First-principles data

P-for-Al substitution at the Σ5 (310)[001] symmetric tilt grain boundary in NiAl of CsCl type, X_Al substitutional at the GB, distance to GB plane 1.3 Å, one X atom per 0.78 nm²; r2SCAN (remark: not checked against measurements); impurity segregation energy with respect to a substitutional lattice site in bulk NiAl (negative if bound): -0.84 eV